Ga7AlSe6S2 (space group P3m1) by r2SCAN+D3(BJ) → a 3.710 Å, c lattice constant 31.92 Å